First-principles data

Crystal & Symmetry & Case & Method & Signed HSE06+SOC energy gap of the underlying bands (negative = overlap) [eV] \\
\hline
La2 O5 Sc2 & Imma & - & r2SCAN's bands fitted to HSE06's (with spin-orbit coupling) & 0.02 \\
Al1 Ga1 Ge1 N4 Zn1 & Pc & - & r2SCAN's bands fitted to HSE06's (with spin-orbit coupling) & 3.87 \\
As1 I2 Sb1 Zn4 & I-42m & temperature: 900, bands: hse06, doping: 19 & r2SCAN's bands fitted to HSE06's (with spin-orbit coupling) & 1.98 \\
delafossite copper aluminum dioxide & R-3m & temperature: 600, bands: hse06, doping: 21 & r2SCAN's bands fitted to HSE06's (with spin-orbit coupling) & 3.48 \\
Cs2 Na1 Ni3 Rh1 Te6 & R-3m & temperature: 300, bands: hse06, doping: 19 & r2SCAN's bands fitted to HSE06's (with spin-orbit coupling) & 1.04 \\
O1 Pb1 Ra3 & P63/mmc & temperature: 300, bands: hse06, doping: 20 & r2SCAN's bands fitted to HSE06's (with spin-orbit coupling) & 0.10 \\
beta-Li3N & P63/mmc & temperature: 600, bands: hse06, doping: 21 & r2SCAN's bands fitted to HSE06's (with spin-orbit coupling) & 2.27 \\
WC-type HfS & P-6m2 & - & r2SCAN's bands fitted to HSE06's (with spin-orbit coupling) & -0.20 \\
Bi1 O2 Y2 & Cmce & temperature: 300, bands: hse06, doping: 20 & r2SCAN's bands fitted to HSE06's (with spin-orbit coupling) & -0.29 \\
Cd1 Cu2 S4 Si1 & P-42m & temperature: 600, bands: hse06, doping: 21 & r2SCAN's bands fitted to HSE06's (with spin-orbit coupling) & 2.01 \\
Cs1 Sc1 Te2 & R-3m & temperature: 600, bands: hse06, doping: 21 & r2SCAN's bands fitted to HSE06's (with spin-orbit coupling) & 1.21 \\
B1 Cu1 O2 & R-3m & temperature: 600, bands: hse06, doping: 21 & r2SCAN's bands fitted to HSE06's (with spin-orbit coupling) & 2.94 \\
Cu2 Hg1 Sn1 Te4 & I-4 & - & r2SCAN's bands fitted to HSE06's (with spin-orbit coupling) & 0.17 \\
Cd1 O2 Sr1 & I41/amd & - & r2SCAN's bands fitted to HSE06's (with spin-orbit coupling) & 2.69 \\
Co5 Ge5 Hf3 Li3 Ta2 & C2 & temperature: 600, bands: hse06, doping: 21 & r2SCAN's bands fitted to HSE06's (with spin-orbit coupling) & 1.64 \\
α-germanium(II) telluride & - & - & r2SCAN's bands fitted to HSE06's (with spin-orbit coupling) & 0.61 \\
Ca2AgTaO6 & P21/m & - & r2SCAN's bands fitted to HSE06's (with spin-orbit coupling) & 1.67 \\
thallium monotelluride & R3m & - & r2SCAN's bands fitted to HSE06's (with spin-orbit coupling) & -0.07 \\
Ge1 Sn3 & Pmn21 & temperature: 300, bands: hse06, doping: 18 & r2SCAN's bands fitted to HSE06's (with spin-orbit coupling) & 0.06 \\
alpha-moly disilicide & - & - & r2SCAN's bands fitted to HSE06's (with spin-orbit coupling) & -0.96 \\
rocksalt lanthanum mononitride & Fm-3m & temperature: 600, bands: hse06, doping: 19 & r2SCAN's bands fitted to HSE06's (with spin-orbit coupling) & 0.65 \\
ScGeSbTe4 & Pnma & temperature: 900, bands: hse06, doping: 19 & r2SCAN's bands fitted to HSE06's (with spin-orbit coupling) & 0.59 \\
Pt2 Se2 Si1 Sn1 & R3 & temperature: 900, bands: hse06, doping: 19 & r2SCAN's bands fitted to HSE06's (with spin-orbit coupling) & 1.05 \\
Mg1 Na1 Sb1 & P4/nmm & temperature: 900, bands: hse06, doping: 19 & r2SCAN's bands fitted to HSE06's (with spin-orbit coupling) & 1.37 \\